| Compound | Case | Method | Remark | Result |
|---|---|---|---|---|
| amorphous Si₃N₄ with surface densities of 4.3 NH₂ and 4.3 NH per nm² | trimethylamine adsorbed, 1.16 nm² surface unit cell, gas-phase pressure of 10 Pa | transition-state theory on rev-vdW-DF2//r²SCAN+rVV10 | not checked against measurements; one patch of a glass that a learned potential made; the slab has a lower form | log10 of the equilibrium fractional coverage by the intact molecule at 250 °C, ignoring reactions -7.4 |
| amorphous In-Ga-Zn oxide (In:Ga:Zn = 10:1:1) | O atom (bonded to 4 In at 2.11 to 2.30 Å) (the lower in coupling of 2 such), defect-free, quenched sample 3 | LAK on r²SCAN geometries | such values missed their lab check; a learned potential made the glass | oxygen-17 quadrupolar coupling C_Q 1.20 MHz |
| surface reaction IrCl(CO)₃(ads) + AlH₃(ads) → Ir(CO)₃(ads) + AlH₃Cl(ads) on Ir(111) | - | harmonic transition-state theory on rev-vdW-DF2 | this method missed its lab check on barriers; a bond is so stretched that an adsorbate may be little more than its pieces; the barrier may be far too high, as the path may not begin at the reactant's lowest pose; no saddle, as the path falls straight to the products | 200 °C forward rate constant per site at unit coverages, log10(k/s⁻¹) 5.9; 300 °C forward rate constant per site at unit coverages, log10(k/s⁻¹) 7.1; 400 °C forward rate constant per site at unit coverages, log10(k/s⁻¹) 7.9; log10 of the site-normalized backward rate constant in s⁻¹ at unit coverages, 300 °C -4.0 |
| isolated neutral S–Br atom pair | lowest state found, impact parameter b = 0, vs. Ecm | scalar-relativistic MP2 | not checked against measurements | distance of closest approach r0 at E = 1 eV 1.688 Å; distance of closest approach r0 at E = 3 eV 1.619 Å; distance of closest approach r0 at E = 10 eV 1.472 Å; distance of closest approach r0 at E = 30 eV 1.277 Å; distance of closest approach r0 at E = 100 eV 1.014 Å; distance of closest approach r0 at E = 300 eV 0.748 Å |
| amorphous InGaZnO₄ (a-InGaZnO₄) | O atom (bonded to 2 In and 2 Ga; to 1 In and 2 Ga without the defect; 3.78 Å from the defect) at an O vacancy (charge +2; the missing O was bonded to 1 In, 1 Ga and 1 Zn; nearest metals In at 2.2 Å, Ga at 2.4 Å, Zn at 2.7 Å, Zn at 2.8 Å and In at 3.2 Å) | r2SCAN | such values missed their lab check; a learned potential made the glass | oxygen-17 quadrupolar coupling C_Q -2.59 MHz; asymmetry ηQ of the quadrupole coupling tensor 0.71 |
| wurtzite GaN | Al in an interstitial position (Alᵢ), atoms exchanged with reservoirs of the pure elements | HSE06 | a lower state may be missing; not checked against measurements | E_form (EF at midgap) 3.51 eV; q minimizing the formation energy E_f(q) at EF = Eg/2 above the VBM 3 e; E_form at the VBM (q = +3) -1.30 eV; E_form at the VBM (q = +1) 3.61 eV |
| one tantalum atom incorporated on the platinum sublattice of PtSi at 4.0 Å below the silicon-terminated (011) face | b < a < c setting | RPBE on rescaled rev-vdW-DF2 geometries | the same calculation in rev-vdW-DF2 missed its lab check on pure metals | reaction energy ΔE for host + Ta(s) → Ta-substituted host + Pt(s) 1.15 eV |
| gaseous TaMe⁻ | quartet, anion of: methyltantalum | ωB97X-D3(BJ) | - | ZPE 0.874 eV; lowest vibrational frequency in the harmonic approximation 351 cm⁻¹; maximum harmonic wavenumber ν̃_max 3024 cm⁻¹ |
| interstitial oxygen in amorphous indium gallium zinc oxide (In:Ga:Zn = 2:1:1) | peroxide configuration when the defect charge is 0, one O coordinated by Ga (2.05 Å) and two In (2.49, 2.60 Å), the other by two In (2.15, 2.21 Å), Fermi energy at the conduction band edge, relative to ½O₂ | r2SCAN | a learned potential made the glass; not checked against measurements, and a related check on crystals missed; one site in one model; includes a lasting rearrangement of the glass | E_form, charge state 0 0.64 eV |
| antipolar orthorhombic (Pbca) Hf₀.₅Zr₀.₅O₂ doped with 6.25 cat.% Ge | in-plane cell vectors of the polar phase's (001) plane scaled by -2% biaxial strain, own orientation of lowest energy, one special quasi-random Hf₁₅Zr₁₅Ge₂O₆₄ cell | PBEsol | not checked against measurements | minimum pseudocubic lattice parameter 4.914 Å; length of the middle pseudocubic axis 5.094 Å; longest cell edge in the pseudocubic setting 5.162 Å |
| the gas-phase protolysis Cu(iPr-amd) + N2H4 → Cu(NH2NH) + HiPr-amd | HiPr-amd: N,N'-diisopropylacetamidine, iPr-amd: N,N'-diisopropylacetamidinate | r²SCAN-D4//ωB97X-D3(BJ) | the same calculation in ωB97M-V missed its lab check on activation energies; the saddle lies below the separated products | activation enthalpy at 298 K relative to the separated reactants on the singlet surface -102.9 kJ mol⁻¹ |
| S at the [12̄10](101̄2) STGB in hcp Ru (tilt axis [12̄10], boundary plane (101̄2)) | 1 solute atom per 0.69 nm² | r2SCAN | this method missed its lab check | min E_seg vs. substitutional solute in bulk Ru (E_seg < 0: segregation favored) -1.46 eV |
| OH⁻-induced Si–H bond rupture in SiH(SiH₃)₂-H (a molecular model of silicon) in aqueous media | no further explicit waters, etchant at 1 mol/L, associative path | ωB97M-V/SMD//B3LYP-D4 | this method missed its lab check; with so few waters the separated reactants lie too high, so the etchant seems too reactive | contribution of the gas-phase electronic energy to Δ‡G at T = 25 °C 64.5 kJ mol⁻¹; continuum solvation contribution to the Gibbs energy of activation at 25 °C -22.6 kJ mol⁻¹; zero-point energy contribution to the Gibbs free energy of activation at 25 °C -5.2 kJ mol⁻¹; thermal enthalpy term ΔH‡_therm of the Gibbs energy of activation at 25 °C -3.3 kJ mol⁻¹; -TΔS term in the Gibbs free energy barrier at 25 °C 7.2 kJ mol⁻¹ |
| amorphous Ga2O3 | hydroxyl's O at interstitial H (charge +1) | LAK ΔSCF on r²SCAN geometries | a learned potential made the glass; without the cell's charged background, about 0.2 eV higher per unit of positive charge; some sites include a lasting rearrangement of the glass | mean shift in O 1s core-electron binding energy (ΔCEBE) across 16 sites, measured from the oxygen average in the defect-free film 1.48 eV; O 1s BE shift vs. the defect-free film's O mean (lowest of 16 sites) 0.84 eV; ΔBE(O 1s) relative to the O mean in the defect-free film (max of 16 sites) 2.05 eV |
| intermediate in the aqueous cleavage of the Al-N bond of Al(OH)2(H2O)-NHAl(OH)2(H2O) (a cluster model of AlN) by HO2⁻ (keeping its O-O bond) | 3 further explicit waters, etchant at 1 mol/L, a path on which the metal first binds the new group; at this point: with the bond whole and a new group other than water on the metal | B3LYP-D4/C-PCM | - | length of the Al–N bond to the leaving group 1.900 Å |
| MoO₂Cl₂ on mono-F-terminated Si(100)-(2×1), both dimer atoms carrying one F each | not dissociated, surface concentration 0.85E14 cm-2 | r²SCAN+rVV10 | a bond of the surface opens; some Bader basins are ill defined | net charge of the adsorbed species by Bader partitioning -0.89 e |